Simulation summary

[DFT-HSE06] orthorhombic In2BaTe4 in Cccm, No. 66: calculated VBM–CBM gap = 1.66 eV